Computed values

InGaZnO<sub>4</sub> (amorphous), O atom (of a hydroxyl; neighbours Ga at 1.97 Å (which has 5 O), In at 2.15 Å (6 O); H at 0.975 Å; 0.98 Å from the defect) at interstitial H (charge -1; as a hydroxyl; nearest metals Zn at 2.2 Å, Zn at 2.3 Å, Ga at 2.4 Å, In at 2.7 Å and In at 3.0 Å)
functional: HSE06 on r²SCAN geometries
remark: such values missed their lab check; a learned potential made the glass; it may ionize in a larger cell; metals trap two of the electrons, and in HSE06 such forms are almost never as stable as charge +1; includes a lasting rearrangement of the glass; the sign means little, as η is near 1
¹⁷O quadrupole coupling constant (C_Q): 5.66 MHz
electric field gradient asymmetry parameter: 0.84

amorphous mixed oxide of indium, gallium and zinc in the atomic proportions 10:1:1, O atom (bonded to 3 In and 1 Ga at 1.85 to 2.23 Å), quenched, defect-free, sample ID 4
functional: r²SCAN with semicore states
remark: such values missed their lab check; a learned potential made the glass
¹⁷O quadrupole coupling constant (C_Q): 2.08 MHz

indium zinc oxide (amorphous, 1 In per 3 Zn), O atom (bonded to 2 In and 2 Zn; 3.10 Å from the defect) at an O vacancy holding one H (charge -1; as H on metal; the missing O was bonded to 1 In and 3 Zn; nearest metals Zn at 2.0 Å, Zn at 2.1 Å, Zn at 2.4 Å, In at 2.5 Å and Zn at 3.1 Å)
functional: HSE06 on r²SCAN geometries
remark: such values missed their lab check; a learned potential made the glass; it may ionize in a larger cell; metals trap two of the electrons, and in HSE06 such forms are almost never as stable as charge +1; includes a lasting rearrangement of the glass
¹⁷O quadrupole coupling constant (C_Q): 3.38 MHz

amorphous In-Ga oxide (In:Ga = 1:1), O atom (bonded to 3 In and 1 Ga at 1.87 to 2.61 Å), defect-free, quenched sample 3
functional: r²SCAN
remark: such values missed their lab check; a learned potential made the glass
¹⁷O quadrupole coupling constant (C_Q): 3.53 MHz
electric field gradient asymmetry parameter: 0.49

amorphous mixed oxide of indium, gallium and zinc in the atomic proportions 4:2:3, O atom (bonded to 4 In; 3.60 Å from the defect) at an O vacancy (charge 0; the missing O was bonded to 4 In; nearest metals In at 2.2 Å, In at 2.2 Å, In at 2.4 Å, In at 2.4 Å and In at 3.1 Å)
functional: r²SCAN
remark: such values missed their lab check; a learned potential made the glass
¹⁷O quadrupole coupling constant (C_Q): 3.19 MHz
electric field gradient asymmetry parameter: 0.38